Task: estimate the RPBE//rev-vdW-DF2 result for the reaction Al(dmap)Cl* → AlCl* + dmap* on Al/Cu-terminated θ-CuAl2(101) (dmap: 1-dimethylamino-2-propoxide) (remark: this method puts whole depositions too far uphill).
Answer: ΔE_rxn (species adsorbed separately) 0.64 eV

Q: What does binary-encounter-Bethe (BEB) theory on G0W0 levels//ωB97X-D3(BJ) give for gaseous Si(NH2)2 (name: diamidosilicon) (remark: not checked against measurements)?
A: The peak position of the electron-impact ionization cross section is 68 eV.

Q: What does r2SCAN molecular dynamics give for one impact of a neutral 25 eV Kr atom on bare Mo(110) (incident along the normal, on a line that passes 0.87 Å from Mo at the top and 0.84 Å from Mo 2.1 Å below the top, slab at 0 K, depths below the host's highest atom, negative above it) (remark: one trajectory, not a mean)?
A: The lattice kinetic energy of the slab at time 1.3 fs is 0.00 eV, the lattice kinetic energy of the slab at time 9.8 fs is 0.00 eV, the lattice kinetic energy of the slab at time 18.4 fs is 0.00 eV, the lattice kinetic energy of the slab at time 27 fs is 0.01 eV, the lattice kinetic energy of the slab at time 36.1 fs is 0.43 eV and the lattice kinetic energy of the slab at time 43 fs is 4.82 eV.

Q: What does LC-ωPBE-D3(BJ)/SMD//B3LYP-D4 give for the cleavage of the Si-N bond in Si(NH₂)F₂-N(SiH₃)₂ (Si3N4 cluster model) by aqueous HF in the presence of H₃PO₄ (3 further explicit waters, etchant at 1 mol/L, its parts already together, associative path) (remark: this method missed its lab check)?
A: The G(reactant complex) − G(separated reactants) at 25 °C is 21.7 kJ/mol, the free energy of intermediate 1 (adduct) at 25 °C with respect to the separated reactants is -31.5 kJ/mol, the Gibbs free energy of TS2 (Si–O bond formation) relative to the separated reactants at 25 °C is -2.8 kJ/mol, the Gibbs free energy of the third intermediate (adduct) relative to the separated reactants at 25 °C is -71.9 kJ/mol, the Gibbs free energy change at 25 °C on going from the separated reactants to transition state 4 (breaking of the Si-N bond) is -42.9 kJ/mol and the relative free energy of the product complex (PC) at 25 °C, with the sum of the isolated reactants set to zero is -65.6 kJ/mol.

Q: What does transition-state theory on RPBE with r2SCAN+rVV10's prefactor give for one adsorbed tantalum atom at a step with a triangular microfacet (B type) on the (0001) surface of osmium (remark: the same calculation in r2SCAN+rVV10 missed its lab check on barriers; the prefactor is assumed, and may be tenfold off)?
A: The interlayer mass-transport rate per path, exchange mechanism, downward, at 25 °C is 1.8e-06 s⁻¹, the interlayer mass-transport rate per path, exchange mechanism, downward, at 100 °C is 0.0078 s⁻¹, the interlayer mass-transport rate per path, exchange mechanism, downward, at 250 °C is 110 s⁻¹ and the interlayer mass-transport rate per path, exchange mechanism, downward, at 400 °C is 22000 s⁻¹.

Q: What does G0W0@r2SCAN + r2SCAN+rVV10 relaxation energies give for As at the Zn position in ordered Mg₀.₅Zn₀.₅Se (P4̄m2) (an ordered alloy) (remark: the host's gap may be too narrow; not converged with the cell's size; not checked against measurements)?
A: The ε(0/+) − Ev is 2.25 eV and the ε(-/0) − Ev is 2.74 eV.

Q: What does LDA give for the SnS-type SnSiSSe monolayer with an upper Si–Se sublayer and a lower Sn–S sublayer (relaxed from a polar start) (remark: not checked against measurements; another form is lower than the polar one)?
A: The effective charge per metal atom averaged over the polar displacement is 5.4 e.

Task: estimate the rev-vdW-DF2//r2SCAN+rVV10 result for the etch step (*N)2(*NH)Si(OH) + H2O(g) + NH3(g) → (*N)2Si(OH)2···*NH2 + NH3(g) (H2O adding across the Si-N back bond (to *NH), with NH3 as the proton's relay) on (0001) face of beta-Si₃N₄ carrying 6.0 NH₂ and 6.0 NH groups per square nanometer (1.50 nm² cell) (remark: not checked against measurements).
Answer: E_coads (both molecules before reaction, negative when bound) -0.91 eV, reaction energy from separated reactants to separated products 1.17 eV, ΔE_rxn (separated reactants → separated products, best site found) 0.98 eV and energy change on forming the adsorbed products from the separated reactants 0.75 eV

Q: What does rev-vdW-DF2 give for a bilayer of BiTeCl (Cl-Bi-Te from the bottom) on BiTeCl (Te-Bi-Cl from the bottom) in AbC AbC stacking (sites lettered from the bottom, anions in capitals) (remark: not checked against measurements; sensitive to the choice of valence shells)?
A: The spacing of the atomic planes bounding the van der Waals gap is 2.678 Å.

Task: estimate the LDA on r2SCAN+rVV10 geometries result for a free-standing θ-Al₂O₃(001) slab (C2/m) with 6 cation layers (indexed on a 11.8 × 2.9 × 5.6 Å cell, 2×1 cell, with 2 × (O replaced by 2 F) on each face per 34 Å² cell) (remark: not checked against measurements).
Answer: energy of the exchange reaction between the bare film and HF, evolving H₂O, per O replaced by 2 F (negative if exothermic) -3.063 eV

Q: What does r2SCAN ΔSCF on r2SCAN+rVV10 geometries give for a surface Hf atom (bonded to 5 O and 2 F, and to O of the adsorbate; 1.4 Å below the adsorbate-free surface's top heavy atom) beside adsorbed atomic O on fluorinated monoclinic HfO₂(001) with 7.6 × 10¹⁴ bridging F atoms/cm² (coverage 0.95 per nm²) (remark: its lab check passed, but had no case like this; one of several forms of this termination; the surface is metastable, as it has a lower form; less sure for a transition metal in a compound)?
A: The EB(Hf 4f7/2) − EB(substrate Hf 4f7/2) is 0.45 eV, the Hf 4f7/2 core-level shift excluding final-state screening, relative to the same line of the substrate is 0.20 eV and the final-state term of ΔEB(Hf 4f7/2) relative to the substrate peak is 0.25 eV.

Q: What does r2SCAN+rVV10 give for the reaction O-H* + O-Ta(NMe2)4* → (O)2Ta(NMe2)3* + HNMe2 (later ligand exchange; following O-H* + Ta(NMe2)5 → O-Ta(NMe2)4* + HNMe2; the grafted Ta is bonded to one O and one OH of the surface) on amorphous Ta2O5 with 4.7 OH per nm² (1.27 nm² cell) (remark: this method missed its lab check on barriers; one patch of a glass that a learned potential made)?
A: The barrier height with respect to the start of the path is 0.00 eV, the reverse barrier from the adsorbed products is 0.89 eV and the max(Ej − Ei) over all states i and later states j of the reaction path, including the desorbed state is 1.13 eV.

Q: What does HSE06 give for H interstitial close to the Si(110)/SiO₂ interface (5.2 Å into the amorphous SiO2 from interface 2, bonded to 1 O at charge +1, bonded to 1 Si at charge -1) (remark: one site in one model; shallow levels aren't counted)?
A: The stable charge q for EV ≤ EF ≤ EC of Si is 1 e.

Task: estimate the G0W0@ωB97X-D3(BJ)//ωB97X-D3(BJ) result for gaseous TaMe2 (name: dimethyltantalum) (remark: not checked against measurements).
Answer: binding energy of occupied level 1, counted from the highest, with levels of like energy grouped 6.5 eV, binding energy of occupied level 2, counted from the highest, with levels of like energy grouped 6.9 eV, binding energy of occupied level 3, counted from the highest, with levels of like energy grouped 7.1 eV, binding energy of occupied level 4, counted from the highest, with levels of like energy grouped 9.9 eV, binding energy of occupied level 5, counted from the highest, with levels of like energy grouped 10.9 eV and binding energy of occupied level 6, counted from the highest, with levels of like energy grouped 14.1 eV

Q: What does PBEsol on rescaled r2SCAN geometries give for an added oxygen atom in amorphous W₆₄B₂₀N₁₆ (mean over cells, without zero-point energy) (remark: not checked against measurements; an unconverged hop may be higher; for H in metallic glasses such barriers are mostly above the measured ones; a learned potential made the glass)?
A: The activation energy of permeability (per atom, from triplet-state O₂ gas) is -0.38 eV.

Q: What does ωB97M-V//ωB97X-D3(BJ) give for the gas-phase dissociation TiCl4(thf)⁺ → TiCl4⁺ + THF (thf: tetrahydrofuran) (remark: not checked against measurements)?
A: The energy change on dissociation at 0 K is 2.44 eV.